* SbB₂N₃ (space group Cmcm, orthorhombic), at a pressure of 4 GPa: rev-vdW-DF2 volume 10.8 Å³/atom
* CoPdSi₂ (space group P2₁, monoclinic): PET-OMat-S (machine-learned potential) (remark: without LO-TO splitting) highest zone-center phonon 353 cm-1